{"formula": "TiAl2Sr3O9", "sg": "P-3m1", "xc": "r²SCAN", "C_abs/V of a small sphere in water (400–700 nm) [μm²/μm³]": 3.4, "C_abs/V of a small sphere in water (700–1350 nm) [μm²/μm³]": 28}